Computed values

- CCHCH(O)CHCC* + O* -> CCHCH(O)CCC* + OH* on Ru (10-11): harmonic transition-state theory on optB88-vdW//rev-vdW-DF2 (remark: the same calculation in rev-vdW-DF2 missed its lab check on barriers; the barrier may be too low, as DFT didn't follow the whole path) log10 of the forward rate coefficient in s⁻¹ per surface site at 200 °C, for unit coverages of the reactants -4.0, log10 of the forward rate coefficient in s⁻¹ per surface site at 300 °C, for unit coverages of the reactants -0.9, log10 of the forward rate coefficient in s⁻¹ per surface site at 400 °C, for unit coverages of the reactants 1.3, log10 of the reverse reaction rate per site in s⁻¹ at unit coverages and 300 °C 6.4
- the reaction HCO* → CH* + O* on Si-terminated IrSi(011) (axes b < a < c): harmonic transition-state theory on RPBE//rev-vdW-DF2 200 °C forward rate constant, log10(k/s⁻¹) 0.6, 300 °C forward rate constant, log10(k/s⁻¹) 2.8, 400 °C forward rate constant, log10(k/s⁻¹) 4.4, log10 of the reverse reaction rate per site in s⁻¹ at unit coverages and 300 °C 12.2